With r²SCAN, we obtain for a (10-12) slab of hexagonal O11SrTa4 [P6_322, hexagonal] (O-terminated, with Ta2O, O and 5 O beneath, from the bulk band edges) an ionization potential of 7.1 eV.
With HSE, we obtain for a Sb-on-Ge substitution in chalcopyrite zinc germanium phosphide [I-42d, tetragonal] a donor level (+/0) above E_v of 1.60 eV, a donor level (+/0) below E_c of 0.29 eV, an acceptor level (0/−) above E_v of 1.78 eV and an acceptor level (0/−) below E_c of 0.11 eV.
With r2SCAN+rVV10, we obtain for a (100) slab of monoclinic Ag2STe3 [Cc, monoclinic] (Ag-terminated, with Ag0.5Te (out of AgTe) and Te2S beneath and, on the other side, terminated by 0.5 Ag (out of AgTe), with Te2S beneath) an avg. surface energy γ_s of 0.41 J/m2 and a mean tensile surface stress averaged over in-plane directions of 0.1 N/m.
With r²SCAN, we obtain for the (110) surface of Sr8Al7 [P213] (ending in Sr over Sr (out of SrAl), Sr, Al (out of SrAl) and 2 Al) a specific surface energy of 0.7 J/m2.
Calculations on the complex formed by a Ca-on-Hf substitution and a Sc-on-Hf substitution in monoclinic hafnia [P2_1/c, monoclinic] with HSE (remark: shallow levels aren't counted) yield a most negative stable charge state of -3 e.
Calculations on the Li interstitial in orthorhombic BiO(NO3) (bismuthyl nitrate) [Pcca, orthorhombic] (equilibrated with the crystal's decomposition phases) with r2SCAN+rVV10 with HSE06 band edges (remark: further charges may be stable) yield a formation energy at the VBM for charge state +1 of -1.27 eV and a formation energy at the VBM for charge state 0 of 2.01 eV.
With r2SCAN+rVV10, we obtain for a (130) slab of orthorhombic GaSY3 [Cmcm, orthorhombic] (YGa-terminated, with 2 Y beneath) a direction-averaged surface stress (tensile positive) of 1.0 N/m.
Calculations on rhombohedral Ac2GeI2 [R-3m, rhombohedral] with r2SCAN+rVV10 yield a layer thickness between outermost atomic planes of 7.71 Å, a relaxation strain of the exfoliated layer of 0.0 %, a d_interlayer (bulk) of 11.01 Å and a nearest atom-pair distance across the interlayer gap of 4.26 Å.
With HSE, we obtain for a F-on-O substitution in orthorhombic Li14O14Pb3Rb2 [Immm, orthorhombic] (on the 8m position with fractional coordinates 0.29, 0, 0.25) (remark: further charges may be stable) a donor level (+/0) above E_v of 2.81 eV, a donor level (+/0) below E_c of 0.61 eV, an acceptor level (0/−) above E_v of 2.93 eV and an acceptor level (0/−) below E_c of 0.50 eV.
Calculations on a (10-11) slab of rhombohedral Ba3O4Zn [R-3c, rhombohedral] (terminated by half a layer of BaZnO, with Ba beneath, from the bulk band edges) with HSE yield an E_vac − E_CBM of 0.5 eV.
Calculations on a (010) slab of orthorhombic LiZn(CO3)(OH) [Pmn2_1, orthorhombic] (O-terminated, with Zn beneath) with r²SCAN yield a specific surface energy of 0.7 J/m2.
With RPA+ on r2SCAN's orbitals, we obtain for interstitial As diffusion in Ge (germanium) (neutral charge state, unpaired electrons: 1) (remark: The program warned of lost_moment) a ΔE_m for three-dimensional migration of 0.10 eV.